Calculated properties

We ran r2SCAN+D3(BJ)-ATM on Zr₂LaNaO₆ (Imm2, no. 44) and found that its theoretical smallest valence-to-conduction band gap at the same k-point is 4.369 eV.
When Ge₃SnO₈ (C2/m, no. 12) is calculated with HSE06 hybrid DFT, the theoretical smallest valence-to-conduction band gap at the same k-point is 3.149 eV.